Computed values

When the C-S pair (C_Ge–S_Ge) in Ge-I (at the measured lattice, charge +1, spin 1/2, about C3v symmetry, nucleus: Ge with 4 Ge at 2.44 to 2.46 Å, 3.52 Å from the atom with the most spin, mean of 3 alike) is calculated with r2SCAN on HSE06 geometries, the net spin on the atom (in its Voronoi cell) is 0.037 electrons. When the reaction O-H* + SbI3 → O-SbI2* + HI (first ligand exchange) on hydroxylated α-cristobalite SiO2(101) with 4.9 single silanols per nm² (in-plane supercell area 1.63 nm²) is calculated with transition-state theory on rev-vdW-DF2//r2SCAN+rVV10 (remark: r2SCAN+rVV10 missed its lab check on barriers; a higher saddle may lie on the way; the products lie above the transition state), the log10 of the rate of crossing the barrier in s⁻¹ (from the gas at 1 Torr, per free site, 100 °C) is -2.6, the log10 of the rate of crossing the barrier in s⁻¹ (from the gas at 1 Torr, per free site, 200 °C) is -2.2, the log10 of the rate of crossing the barrier in s⁻¹ (from the gas at 1 Torr, per free site, 300 °C) is -2.0, the log10 of the rate of crossing the barrier in s⁻¹ (from the gas at 1 Torr, per free site, 400 °C) is -1.8, the log10 of the rate constant of crossing the barrier in s⁻¹ (from the adsorbed state, 100 °C) is 1.9 and the log10 of the rate constant of crossing the barrier in s⁻¹ (from the adsorbed state, 200 °C) is 4.0. We ran ωB97M-V/SMD//B3LYP-D4 on the third intermediate along the aqueous H2F3⁻ etching pathway of silicon nitride, modeled as Si-N bond cleavage in the Si(NH2)F2-N(SiH3)2 cluster (3 further explicit waters, etchant at 1 mol/L, associative path; at this point: adduct) and found that its Si-N Wiberg bond order (bond to the leaving group) is 0.60, its intrinsic atomic orbital charge on the central Si is 1.91 e and its intrinsic atomic orbital charge on the leaving N is -1.33 e. When a surface O atom (bonded to H and Zn, and to Sn of the adsorbate; donating an H bond to O; 0.6 Å above the adsorbate-free surface's top heavy atom) beside the adsorbed product of the step O-H* + SnBr4 → O-SnBr3* + HBr on hydroxylated (0001) surface of wurtzite ZnO with 5.6 bridging OH groups per nm² (θ = 0.92 nm⁻²) is calculated with r2SCAN on r2SCAN+rVV10 geometries (remark: the slab has an unscreened polarization field; the product may have lower forms), the Bader charge of O (ground state) is -1.30 e and the Bader charge of O (with the core hole, counting its charge) is -0.83 e. When the C-vacancy pair (C_Al–V_O) in sapphire (Al2O3) (spin magnetic moments of 0 and 1 μB in charge states +3 and +2, respectively, metastable in charge state +2) is calculated with r2SCAN (remark: it has rearranged away from the named sites; one charge is never the lowest (negative U); an unsure charge correction; from an extrapolated curve; such barriers missed their lab check, and real ones can be far lower), the classical capture barrier from the configuration-coordinate curves (electron capture at charge +3) is 1.63 eV. We ran r2SCAN ΔSCF on HSE06 geometries on an N atom (bonded to 3 Si at 1.71 to 1.77 Å; 5.1 Å from the defect's centre; 3.9 Å into the amorphous Si3N4 from the interface at the metal face (0001) of Al0.25Ga0.75N) at an N vacancy (charge +1; 1.2 Å into the amorphous Si3N4 from the interface at the metal face (0001) of Al0.25Ga0.75N) in a stack of Al0.25Ga0.75N/Si3N4 heterostructure formed on the polar surfaces of Al0.25Ga0.75N (remark: atoms' shifts narrowly missed their lab check; one small model of the interface) and found that its core-level N 1s binding-energy shift (relative to the same atom without the defect) is 0.31 eV. We ran r2SCAN on r2SCAN+rVV10 geometries on a surface Hf atom (bonded to 5 O and F, and to C of the adsorbate; 3.3 Å below the adsorbate-free surface's top heavy atom) beside intact adsorbed AlEt3 on amorphous HfO2 with 6.7 F per nm² (coverage 0.84 per nm²) (remark: one small patch, and a learned potential made the glass; the surface is metastable, as it has a lower form) and found that its Bader charge of Hf (ground state) is 2.60 e and its Bader charge of Hf (with the core hole, counting its charge) is 2.66 e. We ran HSE06 (partly with r2SCAN force constants) + T-matrix and Boltzmann transport on a Sn atom occupying a C lattice site (Sn_C) in beta-SiC (charge state +2, 2 unpaired electrons, free-carrier scattering neglected, defect concentration 1 × 10²⁰ cm⁻³) (remark: the same calculation in r2SCAN missed its lab check on dopants that give free carriers; the defect's scattering is probably a little low; leaves out scattering by the defect's spin or reorientation; may not be converged in the phonon mesh; rough, as its electronic state depends on the k-points) and found that its lattice thermal conductivity at 300 K (free paths limited by boundaries to 20 nm) is 26.7 W/(m K), its lattice thermal conductivity at 300 K (free paths limited by boundaries to 100 nm) is 51.6 W/(m K) and its lattice thermal conductivity at 300 K (free paths limited by boundaries to 1000 nm) is 75.2 W/(m K). When Hf(NH)F3(a) → Hf(NH)F2(a) + F(a) on HfN(100)-Hf/N is calculated with RPBE//rev-vdW-DF2, the activation barrier from the adsorbed reactant is 1.11 eV. When gaseous MnCp(CO)2(PH3) (name: dicarbonyl(cyclopentadienyl)(phosphine)manganese) is calculated with B2GP-PLYP-D3(BJ)//ωB97X-D3(BJ) (remark: not checked against measurements; the double hybrid and the other functionals disagree; another form is lower in this method; spin-contaminated), the adiabatic electron affinity (the anion is in loosely held pieces) is -1.63 eV. We ran HSE06 on a Rh atom occupying a Zr lattice site (Rh_Zr) in monoclinic ZrO2 (charge +1, spin 1, about C1 symmetry, nucleus: O with 1 Rh at 1.82 Å and 2 Zr at 2.37 to 2.43 Å, 1.82 Å from the atom with the most spin) and found that its net p spin on the atom (in its PAW sphere) is 0.431 electrons. We ran r2SCAN on a Ga atom (bonded to 3 O and 1 H; to 4 O without the defect; 1.70 Å from the defect) at an O vacancy holding two H (charge +2; as one H on metal and a hydroxyl; the missing O was bonded to 2 Ga and 1 Zn; nearest metals Ga at 1.8 Å, Ga at 1.9 Å, Zn at 2.6 Å, Zn at 3.2 Å and Ga at 3.4 Å) in amorphous 1:3:6 indium-gallium-zinc oxide (remark: such values missed their lab check; a learned potential made the glass) and found that its quadrupole coupling C_Q of ⁷¹Ga is 18.8 MHz and its field-gradient asymmetry η is 0.36. We ran RPBE//rev-vdW-DF2 on the reaction Al(C2H5)3* → Al(C2H5)2* + C2H5* on Al/Sc-terminated Al3Sc(111) precovered with 2.5 (MeCp) per nm² (slab cell with a surface area of 2.03 nm²) (remark: the layer rearranges into a higher form than its reference, and a lower one may exist; may include a further rebuilding of the surface; it binds differently on the clean surface; the clean surface's cell may differ in width) and found that its energy of the transition state less that on the clean surface, both relative to the gas is 2.29 eV. We ran RPBE on r2SCAN geometries on a recoiling Ga atom in ordered In0.5Ga0.5As (CuAu ordered zinc-blende supercell of 144 atoms at 0 K, atom with 4 As bonds kicked with 13.1 eV along [0.79 -1 -0.08], 30° off the nearest bond direction, passing within 0.6 Å of the Ga atom 4.1 Å ahead, single trajectory) (remark: not checked against measurements) and found that its potential energy over the perfect crystal's (at the trajectory's highest frame) is 9.15 eV. When a bilayer of GaSe-type GaInS2 (S-Ga-In-S from the bottom) on GaSe in AbbA BccB stacking (sites lettered from the bottom, anions in capitals, strained to a common lattice) is calculated with optB86b-vdW (remark: not checked against measurements; sensitive to the choice of valence shells), the interlayer spacing between the facing atomic planes is 3.126 Å. When SiH2I2* dissociation to SiH2I* + I* on the (112) face of Si-terminated tetragonal MoSi2 carrying 4.0 N(CH3)2 per nm² (slab cell with a surface area of 1.24 nm²) is calculated with r2SCAN+rVV10//rev-vdW-DF2 (remark: not checked against measurements), the reaction energy (each species adsorbed separately) is -0.88 eV. When interstitial oxygen in amorphous indium gallium oxide (In:Ga = 2:1) (relative to (1/2)O2 with EF at the CB minimum, site whose relaxed q = 0 state is a peroxy group, bonds in Å: first O to Ga 1.92 and In 2.18, second O to In 2.15 and 2.26) is calculated with HISS (remark: a learned potential made the glass; not checked against measurements, and a related check on crystals missed; one site in one model), the formation energy (charge 0) is 0.82 eV and the formation energy (charge -2) is -1.64 eV. When the Mg-H pair (Mg_Si–H_i) in β-Si3N4 [P63/m, hexagonal] (most stable configuration of each charge state) is calculated with r2SCAN (remark: not checked against measurements), the lowest principal value of the elastic dipole (positive if it expands the crystal) (charge -1, Fermi level at the valence band top) is 12.2 eV, the middle principal value of the elastic dipole (positive if it expands the crystal) (charge -1, Fermi level at the valence band top) is 19.1 eV and the highest principal value of the elastic dipole (positive if it expands the crystal) (charge -1, Fermi level at the valence band top) is 20.8 eV. When a Hf atom (in Cl3Hf; bonded to 3 Cl, and to 3 Ta of the surface) of the adsorbed product of the step HfCl4 → HfCl3* + Cl* on adsorbate-free Ta(110) (θ = 0.81 nm⁻²) is calculated with r2SCAN ΔSCF on r2SCAN+rVV10 geometries (remark: its lab check passed, but had no case like this; its calibration, in a metal, may not carry over; the product may have lower forms; less sure for a transition metal in a compound), the core-level Hf 4f7/2 binding energy (from the Fermi level, calibrated to one measured line) is 15.07 eV. We ran TASK on r2SCAN+rVV10 geometries on the short-circuited TiN(111)/wz-Al0.67Sc0.33N(0001)/TiN(111) heterostructure with each electrode terminated by its Ti plane (8 cation planes thick, ordered alloy with zigzag chains of the rarer cation, rock-salt TiN strained to fit the film, single domain, with Al in place of the metal of the electrode's first plane at its top interface, at the top electrode) (remark: the same calculation in r2SCAN+rVV10 missed its lab check; the electrode is strained by up to 5.6%; an interface reacted; includes any change in the interface's bonding) and found that its change in the electron barrier on polarization switching (pointing away from the electrode minus toward it) is -1.18 eV. When GaS (gallium sulfide) [P63/mmc, hexagonal] (β-GaS structure, uniaxial tensile stress along [0001]) is calculated with r2SCAN+rVV10 (remark: the structure may change to another form before the highest stress), the shortest Ga-Ga distance (among the unstrained crystal's neighbours, at the highest stress) is 2.45 Å, the longest Ga-Ga distance (among the unstrained crystal's neighbours, at the highest stress) is 2.45 Å, the shortest Ga-S distance (among the unstrained crystal's neighbours, at the highest stress) is 2.33 Å and the longest Ga-S distance (among the unstrained crystal's neighbours, at the highest stress) is 2.33 Å. We ran ωB97X-D3(BJ) on the product complex of the gas-phase ligand exchange Sc(Me-amd)Cp2 + SiH2Cl2 → ScCp2Cl + SiH2ClN(C(CH3)(NCH3))(CH3) (singlet; Me-amd: N,N'-dimethylacetamidinate) and found that its Sc-N distance (bond that the reaction breaks) is 2.35 Å, its Sc-N Mayer bond order (bond that the reaction breaks) is 0.36, its Si-Cl distance (bond that the reaction breaks) is 2.81 Å, its Si-Cl Mayer bond order (bond that the reaction breaks) is 0.23, its Sc-Cl distance (bond that the reaction forms) is 2.46 Å and its Sc-Cl Mayer bond order (bond that the reaction forms) is 0.78. We ran r2SCAN on Pt at the Mo(110)/TiN(001) coincidence interface (one solute per 0.84 nm² of interface, lattice-matched at 12:10 surface cells with a 26.2° twist, mismatch strain of -1.9% and -4.1% taken up by TiN) (remark: not checked against measurements; an idealized interface, with no sites tried inside the TiN) and found that its segregation energy from a substitutional site in bulk Mo (negative if bound) (most stable site) is -1.19 eV. When WH3Br2 + H2 → WH4Br + HBr (gas-phase protonolysis) is calculated with collision-limit rate theory on ωB97M-V//ωB97X-D3(BJ) (remark: this method missed its lab check on rates; no saddle was found, and the real rate may be far lower; strong spin-orbit coupling is left out), the log10 of an upper bound on the rate constant in cm³ molecule⁻¹ s⁻¹ (100 °C, high-pressure limit) is -27.8, the log10 of an upper bound on the rate constant in cm³ molecule⁻¹ s⁻¹ (200 °C, high-pressure limit) is -23.6, the log10 of an upper bound on the rate constant in cm³ molecule⁻¹ s⁻¹ (300 °C, high-pressure limit) is -20.8 and the log10 of an upper bound on the rate constant in cm³ molecule⁻¹ s⁻¹ (400 °C, high-pressure limit) is -18.8. When the [Hf(C2H3NO2)(OH)4]²⁻ dianion in the aqueous phase (octahedral, singlet, ligand bound by 1 O on N and 1 carbonyl O; ligand, in any protonation state: acetohydroxamate) is calculated with B3LYP-D4/C-PCM with 12 explicit outer waters, the mean bond length from Hf to the ligand's O on N is 2.116 Å, the mean bond length from Hf to the ligand's carbonyl O is 2.208 Å, the mean bond length from Hf to hydroxide is 2.095 Å, the number of hydrogen bonds donated to the outer waters is 4 and the number of hydrogen bonds accepted from the outer waters is 10. When a C atom (in CO; bonded to O, and to 3 Pd of the surface) of reacted W(CO)6 (split into C5O5W (on Pd) and CO (on Pd)) on adsorbate-free Pd(111) (θ = 0.95 nm⁻²) is calculated with PBEsol ΔSCF on r2SCAN+rVV10 geometries (remark: its lab check passed, but had no case like this; other products may be lower), the core-level C 1s binding energy (from the Fermi level, calibrated to one measured line) is 285.70 eV. We ran CCSD(T)//ωB97X-D3(BJ) on the gas-phase oxidative addition Co(CO)3 + Cl2 → CoCl2(CO)3 (remark: the same calculation in ωB97M-V missed its lab check on transition metals' reaction enthalpies; the path may end in a higher isomer of the product) and found that its reaction enthalpy at 298 K is -285.3 kJ/mol. We ran LAK on r2SCAN geometries on GaN (P63mc) with F on 6.25% of the N sites (2.7×10²¹ cm⁻³) (periodic array of neutral dopants, at the undoped r2SCAN lattice, site symmetry m, no spin-orbit coupling) (remark: not checked against measurements; another form is close in energy, and other methods may prefer it) and found that its calculated gap between the doped cell's filled and empty bands (at the sampled k-points) is 1.520 eV. We ran HSE06 on a Fe atom occupying an Al lattice site (Fe_Al) in Al7BN8 [Cm, monoclinic] (atomically ordered alloy, substitution at the 4b Wyckoff site, 4 neighbouring N atoms, average site–N distance 1.90 Å) (remark: less sure for a partly filled d or f shell; the host's gap may be too narrow; this method missed its lab check) and found that its transition level above valence band (+2/0) is 0.53 eV, its transition level below conduction band (+2/0) is 4.52 eV, its transition level above valence band (0/-1) is 2.92 eV and its transition level below conduction band (0/-1) is 2.13 eV. When gaseous c-C4HF7 (name: heptafluorocyclobutane) is calculated with binary-encounter-Bethe (BEB) theory on G0W0 levels//ωB97X-D3(BJ) (remark: not checked against measurements), the total electron-impact ionization cross section at 15 eV is 0.204 Å², the total electron-impact ionization cross section at 20 eV is 1.59 Å², the total electron-impact ionization cross section at 30 eV is 5.81 Å², the total electron-impact ionization cross section at 50 eV is 10.8 Å², the total electron-impact ionization cross section at 70 eV is 13.1 Å² and the total electron-impact ionization cross section at 100 eV is 14.1 Å². We ran r2SCAN on the C-O pair (C_B–O_N) in BN [F-43m, cubic] (most stable configuration of each charge state) (remark: not checked against measurements) and found that its lowest principal value of the elastic dipole (positive if it expands the crystal) (charge +1, Fermi level at the valence band top) is -4.7 eV, its middle principal value of the elastic dipole (positive if it expands the crystal) (charge +1, Fermi level at the valence band top) is -4.7 eV and its highest principal value of the elastic dipole (positive if it expands the crystal) (charge +1, Fermi level at the valence band top) is 18.7 eV. When an ordered alloy with Mg on 1 of 16 W sites in W [Im-3m, cubic] (neutral W15Mg supercell, space group Pm-3m, uniaxial tension along [100], transverse stresses relaxed) is calculated with r2SCAN, the transverse strain (perpendicular to the load and to [010], at 1% tensile strain) is -0.3 %, the transverse strain (perpendicular to the load and to [010], at 2.5% tensile strain) is -0.7 %, the transverse strain (perpendicular to the load and to [010], at 5% tensile strain) is -1.4 %, the transverse strain (perpendicular to the load and to [010], at 7.5% tensile strain) is -2.1 %, the transverse strain (perpendicular to the load and to [010], at 10% tensile strain) is -2.9 % and the transverse strain (perpendicular to the load and to [010], at 12.5% tensile strain) is -3.7 %.